Simulation summary

Within HSE06 hybrid DFT, an oxygen divacancy (V_O–V_O) in α-beryllia (remark: v_O–v_O(+4) may not be converged) is found to have a metastable (+4/+3) defect level above the top of the valence band of 2.88 eV and a metastable (+4/+3) defect level below the bottom of the conduction band of 6.70 eV.
Within r2SCAN meta-GGA, a Sn-site vacancy in tetragonal rutile stannic oxide (remark: v_Sn can rearrange into a lower defect) is found to have a metastable (-2/-3) defect level above the top of the valence band of 1.27 eV.
Within HSE06 hybrid DFT, Al on Hf's site next to Sc on Hf's site in HfZrO4 (Pc) (an ordered alloy) (remark: the host may rearrange around Al_Hf–Sc_Hf(0)) is found to have a metastable (0/-1) defect level above the top of the valence band of 1.86 eV and a metastable (0/-1) defect level below the bottom of the conduction band of 3.72 eV.
The F-H pair (F_O–Hᵢ) in zircon-type hafnium orthosilicate was studied in HSE06 hybrid DFT (remark: the host may rearrange around F_O–H_i(-2)), where its metastable (-1/-2) defect level above the top of the valence band equals 5.86 eV, its metastable (-1/-2) defect level below the bottom of the conduction band equals 1.38 eV, its metastable (-2/-3) defect level above the top of the valence band equals 7.13 eV and its metastable (-2/-3) defect level below the bottom of the conduction band equals 0.11 eV.
The N-H pair (N_O–Hᵢ) in m-zirconium oxide was studied in HSE06 hybrid DFT (remark: N_O–H_i(+5) may not be converged), where its metastable (+5/+4) defect level above the top of the valence band equals 1.39 eV and its metastable (+5/+4) defect level below the bottom of the conduction band equals 3.81 eV.
Within HSE06 hybrid DFT, N on P's site next to a vacancy of P in zinc-blende InP (F-43m) is found to have a metastable (0/-1) defect level above the top of the valence band of 0.98 eV and a metastable (0/-1) defect level below the bottom of the conduction band of 0.37 eV.
A nitrogen–silicon divacancy (V_N–V_Si) in β-trisilicon tetranitride was studied in PBE0, where its metastable (-1/-2) defect level above the top of the valence band equals 2.79 eV and its metastable (-2/-3) defect level above the top of the valence band equals 2.78 eV.
Within HSE06 hybrid DFT, the C-Li pair (C_N–Li_Al) in aluminium nitride (remark: C_N–Li_Al(+2) has rearranged away from the named sites; C_N–Li_Al can rearrange into a lower defect) is found to have a metastable (+2/+1) defect level above the top of the valence band of 2.27 eV and a metastable (+2/+1) defect level below the bottom of the conduction band of 3.33 eV.
The Al-vacancy pair (Al_Si–V_N) in sinoite (disilicon dinitride oxide) was studied in r2SCAN meta-GGA (remark: Al_Si–v_N(+2) can rearrange into a lower defect; Al_Si–v_N can rearrange into a lower defect), where its metastable (+2/+1) defect level above the top of the valence band equals 0.46 eV.
The C-Ti pair (C_Al–Ti_Al) in α-aluminium oxide was studied in HSE06 hybrid DFT, where its metastable (+2/+1) defect level above the top of the valence band equals 4.38 eV and its metastable (+2/+1) defect level below the bottom of the conduction band equals 3.72 eV.
Within r2SCAN meta-GGA, Al on Ga's site next to a vacancy of O in beta-Ga2O3 (C2/m) (remark: Al_Ga–v_O(+2) has rearranged away from the named sites) is found to have a metastable (+2/+1) defect level above the top of the valence band of 2.45 eV.
The F-vacancy pair (F_O–V_Y) in cubic yttrium(III) oxide was studied in r2SCAN meta-GGA, where its metastable (0/-1) defect level above the top of the valence band equals 0.65 eV and its metastable (-1/-2) defect level above the top of the valence band equals 0.70 eV.